Calculated properties

- Ra2AsCl in R-3m: r2SCAN+rVV10 net magnetic moment 0.0 μB per atom
- CaAuZn2P2 in P6_3/mmc: DFT-PBEsol net magnetic moment 0.0 μB per atom
- ScAlCO in R-3m: DFT-HSE06 net magnetic moment 0.0 μB per atom
- RhAsS in P2_13: DFT-r2SCAN net magnetic moment 0.0 μB per atom
- Y2GeI2 in R-3m: HSE06+D3 net magnetic moment 0.0 μB per atom
- YBiO2Br2 in R3m: DFT-r2SCAN net magnetic moment 0.0 μB per atom
- Rb6W2MoO12 in Fddd: DFT-r2SCAN net magnetic moment 0.0 μB per atom
- ScReAl in Imma: DFT-PBEsol net magnetic moment 0.0 μB per atom
- Ba2LaInO5 in Pna2_1: DFT-r2SCAN net magnetic moment 0.0 μB per atom
- Sr6C20P3 in P-1: DFT-r2SCAN net magnetic moment 0.0 μB per atom
- Na7Ag in Fm-3m: DFT-r2SCAN net magnetic moment 0.0 μB per atom
- Cd5Te4I2 in P-3m1: optB86b-vdW net magnetic moment 0.0 μB per atom
- Nb6AlSb in Pm-3: DFT-r2SCAN (remark: the magnetic order is undecided) net magnetic moment 0.2 μB per atom
- AgVTeO5 in P2_1/c: DFT-r2SCAN net magnetic moment 0.0 μB per atom
- ordered Hf1.5Zr0.5SnC in P3m1: DFT-r2SCAN net magnetic moment 0.0 μB per atom
- NbS2Cl2 in C2/m: r2SCAN+rVV10 net magnetic moment 0.0 μB per atom